DFT results

When In on Hf's site next to interstitial H in monoclinic HfO2 (P21/c) (charge -1, spin 1/2, about C1 symmetry, nucleus: Hf with 7 O at 2.10 to 2.24 Å and 1 H at 2.38 Å, with the most spin) is calculated with HSE06 (remark: hardly checked against measurements for such a metal; this charge is never the stable one; the orbital term is left out, and may be large; the isotropic part lacks core polarization), the A_iso(¹⁷⁷Hf) is -15.2 MHz and the ¹⁷⁷Hf anisotropic hyperfine parameter b (A∥ = a + 2b) is 7.36 MHz.